According to r2SCAN+rVV10, the reaction HfCp(OMe)3 → Hf(C5H5)(OMe)2* + OMe* (HfCp(OMe)3 = (cyclopentadienyl)trimethoxohafnium) on bare Co(0001) (0.84 nm² cell) (remark: crowded by its periodic images) has a d_TS(Hf–O) of the bond cleaved in the reaction of 3.01 angstrom and a lower bound on the imaginary frequency along the reaction coordinate at the transition state of 125 cm-1.
According to r2SCAN+rVV10, the reaction Hf(OtBu)4 → Hf(OtBu)3* + OtBu* (Hf(OtBu)4 = tetrakis(tert-butoxo)hafnium) on amorphous TiO₂ surface with an OH density of 4.1 nm⁻² (A = 1.46 nm² per cell) (remark: crowded by its periodic images; one patch of a glass that a learned potential made) has a d_TS(Hf–O) of the bond formed in the reaction of 2.05 angstrom, a d_TS(O–Ti) of the bond formed in the reaction of 1.80 angstrom, a d_TS(Hf–O) of the bond cleaved in the reaction of 3.20 angstrom and a lower bound on the imaginary frequency along the reaction coordinate at the transition state of 60 cm-1.
According to r2SCAN+rVV10, the reaction HfCp(OMe)3 → Hf(C5H5)(OMe)2* + OMe* (HfCp(OMe)3 = (cyclopentadienyl)trimethoxohafnium) on amorphous Ta₂O₅ surface with an OH density of 4.7 nm⁻² (A = 1.27 nm² per cell) (remark: crowded by its periodic images; one patch of a glass that a learned potential made; the saddle may be that of another motion; the slab has a lower form) has a d_TS(Hf–O) of the bond formed in the reaction of 2.08 angstrom, a d_TS(O–Ta) of the bond formed in the reaction of 1.89 angstrom, a d_TS(Hf–O) of the bond cleaved in the reaction of 3.43 angstrom and a lower bound on the imaginary frequency along the reaction coordinate at the transition state of 23 cm-1.
According to r2SCAN+rVV10, the reaction Hf(OiPr)4 → Hf(OiPr)3* + OiPr* (Hf(OiPr)4 = tetraisopropoxohafnium) on bare TiN(100) (1.78 nm² cell) has a d_TS(Hf–O) of the bond cleaved in the reaction of 3.59 angstrom and a lower bound on the imaginary frequency along the reaction coordinate at the transition state of 65 cm-1.
At the r2SCAN+rVV10 level, the reaction Hf(NO3)4 → Hf(NO3)3* + NO3* on Cu₂O(100) model of the Cu native oxide, with 5.6 bridging OH sites per nm² (A = 1.43 nm² per cell) shows a d_TS(Hf–O) of the bond formed in the reaction of 1.99 angstrom, a d_TS(O–Cu) of the bond formed in the reaction of 2.04 angstrom, a Hf-O interatomic distance at the TS geometry (shorter of two bonds broken in the reaction) of 3.14 angstrom, a hafnium–oxygen distance in the transition state for the longer of the two such bonds broken in the reaction of 3.34 angstrom and a lower bound on the imaginary frequency along the reaction coordinate at the transition state of 58 cm-1.
According to r2SCAN+rVV10, the reaction HfCl4 → HfCl3* + Cl* on amorphous Al₂O₃ surface with an OH density of 7.2 nm⁻² (A = 1.11 nm² per cell) (remark: one patch of a glass that a learned potential made; other bonds change too; the slab has a lower form) has a d_TS(Hf–O) of the bond formed in the reaction of 2.27 angstrom, a d_TS(Cl–Al) of the bond formed in the reaction of 2.16 angstrom, a d_TS(Hf–Cl) of the bond cleaved in the reaction of 3.43 angstrom and a lower bound on the imaginary frequency along the reaction coordinate at the transition state of 38 cm-1.
According to r2SCAN+rVV10, the reaction HfCl4 → HfCl3* + Cl* (opening one of the surface's Si-O bonds) on α-cristobalite SiO₂(101) with a surface Si-H density of 4.9 nm⁻² (A = 1.63 nm² per cell) has a d_TS(Hf–O) of the bond formed in the reaction of 2.07 angstrom, a d_TS(Cl–Si) of the bond formed in the reaction of 2.13 angstrom, a d_TS(Hf–Cl) of the bond cleaved in the reaction of 4.19 angstrom, a d_TS(O–Si) of the bond cleaved in the reaction of 1.93 angstrom and a lower bound on the imaginary frequency along the reaction coordinate at the transition state of 14 cm-1.
According to r2SCAN+rVV10, the etch step (*F)3(*O)2(*OH)HfF → the surface without it + HfF4(g) (HfF4 leaving; once the site has reacted with 4 HF) on bare a-HfO₂ (surface area of 1.19 nm² per cell) (remark: one patch of a glass that a learned potential made; the saddle covers only part of the step) has a Hf–O separation at the saddle point (shortest of 3 bonds broken in the reaction) of 2.18 angstrom, a Hf–O separation at the saddle point (longest of 3 bonds broken in the reaction) of 3.55 angstrom, a F–Hf separation at the saddle point (shortest of 3 bonds broken in the reaction) of 2.89 angstrom, a F–Hf separation at the saddle point (longest of 3 bonds broken in the reaction) of 4.03 angstrom and an ω_imag at the TS, lower bound on its absolute value of 50 cm-1.
According to r2SCAN+rVV10, the reaction Hf(OtBu)4 → Hf(OtBu)3* + OtBu* (Hf(OtBu)4 = tetrakis(tert-butoxo)hafnium) on bare TiSi₂(001) in the C54 phase (A = 1.57 nm² per cell) (remark: the saddle may be that of another motion; the slab has a lower form) has a d_TS(Hf–O) of the bond cleaved in the reaction of 3.98 angstrom and a lower bound on the imaginary frequency along the reaction coordinate at the transition state of 196 cm-1.